First-principles data

r2SCAN+U gives Cs2LiFeF6 (Fm-3m) a density of 4.68 g/cm³ and an energy above competing phases of 40 meV/atom.

r2SCAN+U predicts that NaGdTiGeO6 (P21) has a density of 6.12 g/cm³ and an energy above competing phases of 11 meV/atom.

r2SCAN+rVV10 predicts that Ac₅SbSe₄ (C2/m) has a density of 8.01 g/cm³, an energy above competing phases of 4 meV/atom, a cohesive energy of 5.31 eV/atom and a states at Fermi level of 0.51 per eV per atom.

PBE predicts that K₂TiAs₂ (Ibam) has a density of 2.85 g/cm³, an energy above competing phases of -32 meV/atom and a cohesive energy of 3.25 eV/atom.

r2SCAN predicts that Na₂ZnO₂ (Ibam) has a density of 3.64 g/cm³, an energy above competing phases of 30 meV/atom and a cohesive energy of 3.37 eV/atom.

PBE predicts that NaBaP (P-62m) has a density of 3.69 g/cm³, an energy above competing phases of -76 meV/atom and a cohesive energy of 2.96 eV/atom.

r2SCAN predicts that Ca₂LaRuO₆ (P2₁) has a density of 5.22 g/cm³, an energy above competing phases of -19 meV/atom and a cohesive energy of 5.86 eV/atom.

r2SCAN predicts that RbNaS (P4/nmm) has a density of 2.78 g/cm³ and an energy above competing phases of -36 meV/atom.

r2SCAN gives HgV₄O₈ (I4/m) a density of 6.05 g/cm³, an energy above competing phases of 55 meV/atom, a cohesive energy of 5.60 eV/atom and a states at Fermi level of 0.25 per eV per atom.

PBE predicts that Sm₃Ru (Pnma) has a density of 8.08 g/cm³, an energy above competing phases of -4 meV/atom and a states at Fermi level of 0.88 per eV per atom.

r2SCAN predicts that Rb2Cr3S4 (Cm) has a density of 3.32 g/cm³ and a cohesive energy of 3.73 eV/atom.

PBEsol predicts that Sr₂Rh₃ (Cmce) has a density of 7.36 g/cm³ and a states at Fermi level of 0.83 per eV per atom.

r2SCAN+rVV10 gives LaPtBe₁₂ (Fm3̄c) a density of 4.74 g/cm³, a cohesive energy of 4.22 eV/atom and a states at Fermi level of 0.222 per eV per atom.

r2SCAN gives ordered Rb₀.₂₅K₀.₇₅Br (Pm3̄m) a density of 2.88 g/cm³, an energy above competing phases of 7 meV/atom and a cohesive energy of 3.06 eV/atom.

r2SCAN+rVV10 gives CsPt₂Se₃ (R3̄m) a density of 7.55 g/cm³, an energy above competing phases of -33 meV/atom and a cohesive energy of 4.28 eV/atom.

r2SCAN predicts that Ca2Os3B5 (C2) has a density of 8.38 g/cm³, a cohesive energy of 6.39 eV/atom and a states at Fermi level of 0.325 per eV per atom.